Simulation summary

When an O atom (bonded to C, and to Ir of the surface; accepting an H bond from O) of intact adsorbed hexafluoroacetylacetone (enol) on clean Ir(111) (coverage 0.98 × 10¹⁴ cm⁻²) is calculated with r2SCAN on r2SCAN+rVV10 geometries, the net Bader charge of the oxygen atom in the ground state is -1.04 e, the O Bader charge (core-hole state, incl. hole charge) is -0.69 e and the Bader electrons gained by the adsorbate upon core-hole creation (overestimates the charge transfer) is 0.73.
When a surface O atom (bonded to 3 Mo, and to Ta of the adsorbate; 0.1 Å above the adsorbate-free surface's top heavy atom; one of 2 alike) beside reacted TaCl5 (split into Cl4Ta (on Mo and O) and Cl (on Mo)) on O-covered Mo(110) (0.50 ML, threefold sites, 2×1) (coverage 0.89 × 10¹⁴ cm⁻²) is calculated with r2SCAN on r2SCAN+rVV10 geometries (remark: other products may be lower), the net Bader charge of the oxygen atom in the ground state is -1.18 e, the O Bader charge (core-hole state, incl. hole charge) is -0.80 e and the initial-state O 1s CLS range over like atoms (max − min) is 0.15 eV.
When Al incorporated on the Zr sublattice in baddeleyite (O₂Zr) (charge -1, atom: O with 3 Zr at 2.06 to 2.12 Å, 2.8 Å from the defect) is calculated with DFT (r2SCAN), the net Bader charge on O in the ground state is -1.30 e and the O Bader charge variation ΔQ with respect to the perfect lattice is 0.06 e.
When a surface O atom (bonded to 2 Al, and to Al of the adsorbate; accepting an H bond from O; 0.1 Å above the adsorbate-free surface's top heavy atom) beside the adsorbed product of the step O-SiMe3* + AlMe3 → O-AlMe2* + SiMe4 (earlier: SiMe3(NMe2) binds at O-H and loses NMe2 as HNMe2) on hydroxylated α-Al₂O₃(0001) slab carrying 15.3 bridging OH groups per square nanometer of surface (coverage 0.73 × 10¹⁴ cm⁻²) is calculated with r2SCAN on r2SCAN+rVV10 geometries (remark: the product may have lower forms), the net Bader charge of the oxygen atom in the ground state is -1.65 e and the O Bader charge (core-hole state, incl. hole charge) is -0.94 e.
We ran r2SCAN on r2SCAN+rVV10 geometries on a surface O atom (bonded to Si, and to Si of the adsorbate; accepting an H bond from O; 0.2 Å below the adsorbate-free surface's top heavy atom) beside the adsorbed product of the step O-H* + SiMe3(NMe2) → O-SiMe3* + HNMe2 on α-quartz SiO2(10-10) with 7.6 vicinal silanols per nm² (coverage 0.76 × 10¹⁴ cm⁻²) (remark: the product may have lower forms) and found that its net Bader charge of the oxygen atom in the ground state is -1.62 e and its O Bader charge (core-hole state, incl. hole charge) is -0.93 e.
We ran r2SCAN on r2SCAN+rVV10 geometries on a surface O atom (bonded to Ru, and to C of the adsorbate; 1.0 Å above the adsorbate-free surface's top heavy atom) beside intact adsorbed 1,3-dimethylimidazol-2-ylidene on 0.25 ML O(hcp)/Ru(0001)-(2×2) (coverage 0.99 × 10¹⁴ cm⁻²) (remark: a bond of the surface opens) and found that its net Bader charge of the oxygen atom in the ground state is -1.17 e and its O Bader charge (core-hole state, incl. hole charge) is -0.73 e.
We ran DFT (r2SCAN) on an interstitial F atom adjacent to Mg incorporated on the Zn sublattice in GaInO₄Zn in P2/m, #10 (Ga and Zn ordered in rows, charge -1, atom: O with 2 Ga at 1.81 to 2.02 Å, 1 Mg at 2.06 Å, 1 Zn at 2.09 Å and 1 F at 2.37 Å, 2.1 Å from the defect) and found that its net Bader charge on O in the ground state is -1.36 e and its O Bader charge variation ΔQ with respect to the perfect lattice is -0.06 e.
We ran DFT (r2SCAN) on F incorporated on the O sublattice in monoclinic HfO₂ (+1 charge state, on the oxygen site with 3 hafnium neighbors between 2.04 and 2.14 Å) and found that its net atomic charge from Bader analysis for one O atom 3.0 Å from the center of the defect is -1.35 e, its net atomic charge from Bader analysis for one O atom 3.3 Å from the center of the defect is -1.35 e, its net atomic charge from Bader analysis for one O atom 3.6 Å from the center of the defect is -1.35 e, its net atomic charge from Bader analysis for one Hf atom 3.6 Å from the center of the defect is 2.65 e, its mean Bader charge per atom for 2 O atoms lying 4.0 Å from the defect center is -1.35 e and its mean Bader charge per atom for 2 O atoms lying 4.2 Å from the defect center is -1.34 e.
When a surface O atom (bonded to H and Ge; level with the surface's top heavy atom; one of 4 alike) of Ge(100)-(2×1), with one OH and one H on each dimer, and every OH on the same side of the row is calculated with r2SCAN on r2SCAN+rVV10 geometries, the net Bader charge of the oxygen atom in the ground state is -1.23 e, the O Bader charge (core-hole state, incl. hole charge) is -0.77 e and the initial-state O 1s CLS range over like atoms (max − min) is 0.06 eV.
When a surface O atom (bonded to 3 La, and to Hf of the adsorbate; 0.9 Å below the adsorbate-free surface's top heavy atom) beside the adsorbed product of the step O-H* + HfCl4 → O-HfCl3* + HCl on hydroxylated hexagonal La2O3(0001), with 10.0 OH per nm² (coverage 0.83 per nm²) is calculated with r2SCAN on r2SCAN+rVV10 geometries (remark: one of several forms of this termination; the surface is metastable, as it has a lower form; the product may have lower forms; a little less sure, as it converged slowly), the O Bader charge (core-hole state, incl. hole charge) is -0.80 e.
When B incorporated on the Ge sublattice in alpha-quartz GeO₂ in P3₁21, #152 (charge -1, atom: O with 1 B at 1.48 Å and 1 Ge at 1.72 Å, 1.5 Å from the defect) is calculated with DFT (r2SCAN), the net Bader charge on O in the ground state is -1.38 e and the O Bader charge variation ΔQ with respect to the perfect lattice is -0.12 e.
When a vacancy of In next to interstitial H in bixbyite In2O3 in Ia-3 (charge -2, on the In site with 6 O at 2.13 to 2.23 Å) is calculated with DFT (r2SCAN), the net atomic charge from Bader analysis for one O atom 1.5 Å from the center of the defect is -1.35 e, the net atomic charge from Bader analysis for one O atom 1.9 Å from the center of the defect is -1.26 e, the mean Bader charge per atom for 2 O atoms lying 2.7 Å from the defect center is -1.27 e, the net atomic charge from Bader analysis for one O atom 2.8 Å from the center of the defect is -1.26 e, the net atomic charge from Bader analysis for one O atom 3.1 Å from the center of the defect is -1.26 e and the net atomic charge from Bader analysis for one In atom 3.1 Å from the center of the defect is 1.93 e.
We ran DFT (r2SCAN) on an O interstitial adjacent to an interstitial H atom in beta-Ga₂O₃ in C2/m, #12 (charge +1, on the O site with 3 Ga at 1.84 to 1.94 Å, atom: O with 1 H at 1.02 Å, 3 Ga at 1.95 to 2.11 Å and 1 O at 2.39 Å, 1.0 Å from the defect) and found that its net Bader charge on O in the ground state is -1.33 e and its O Bader charge variation ΔQ with respect to the perfect lattice is -0.03 e.
We ran DFT (r2SCAN) on Si incorporated on the Hf sublattice in ordered Hf₀.₅Zr₀.₅O₂ in Pc, #7 (polar o-phase, (001) planes stacked Hf/Zr/Hf/Zr, q = 0) and found that its net atomic charge from Bader analysis for one O atom 1.6 Å from the center of the defect is -1.51 e, its mean Bader charge per atom for 2 O atoms lying 1.7 Å from the defect center is -1.51 e, its net atomic charge from Bader analysis for one O atom 2.4 Å from the center of the defect is -1.51 e, its mean Bader charge per atom for 3 O atoms lying 2.7 Å from the defect center is -1.28 e, its net atomic charge from Bader analysis for one O atom 3.0 Å from the center of the defect is -1.30 e and its net atomic charge from Bader analysis for one Zr atom 3.4 Å from the center of the defect is 2.65 e.
When an O atom (in O2S; bonded to S, and to Cu of the surface; one of 2 alike) of reacted SO2Cl2 (split into O2S (on Cu) and 2 × Cl (on Cu)) on bare Cu(111) (coverage 1.14 per nm²) is calculated with r2SCAN on r2SCAN+rVV10 geometries (remark: other products may be lower), the net Bader charge of the oxygen atom in the ground state is -1.22 e, the O Bader charge (core-hole state, incl. hole charge) is -0.80 e and the Bader electrons gained by the adsorbate upon core-hole creation (overestimates the charge transfer) is 0.90.
We ran r2SCAN on r2SCAN+rVV10 geometries on an O atom (bonded to C and Si of the surface) of adsorbed atomic O on H-terminated 4H-SiC(0001) (one H per surface Si) (coverage 1.02 × 10¹⁴ cm⁻²) (remark: at best metastable, as a reacted form is lower; a bond of the surface opens) and found that its net Bader charge of the oxygen atom in the ground state is -1.35 e, its O Bader charge (core-hole state, incl. hole charge) is -0.81 e and its Bader electrons gained by the adsorbate upon core-hole creation (overestimates the charge transfer) is 0.46.